DFT results

| Formula | Space group | System | Functional | Remark | Result |
|---|---|---|---|---|---|
| CaRhZn2 | No. 160 | same cell size and shape as CaAgZn2 | r²SCAN | - | calculated band gap 0.00 eV |
| Tl3In2Cl2Br3 | No. 8 | -1.2% equibiaxial strain in (001) | PBEsol | - | calculated band gap 1.28 eV |
| KTlPb2Cl6 | No. 146 | - | r²SCAN | - | static dielectric constant 17.7 |
| Mg5SSe4 | No. 71 | - | PBEsol+D3(BJ) | doubtful | me* 0.29 m_0 |
| CuBC4N4 | P-43m | - | evGW0+BSE | - | lowest direct exciton binding energy 1.580 eV; first bright exciton energy EX 4.387 eV; refractive index n at 589 nm with electron-hole interaction 1.811 |
| MgB | R-3m | - | HSE06 | - | electronic density of states near the Fermi level (within about 0.2 eV) 0.165 states/eV per atom; average Fermi velocity 8.203 10⁵ m/s |
| Fe5Co | No. 189 | - | HSE06 | doubtful: the reference from which the result counts may be unsound | ΔH_mix from the P63/mmc end members Co and Fe 199.8 meV/atom |
| Ba2InBiO6 | No. 225 | - | HSE06 | - | calculated band gap 1.01 eV |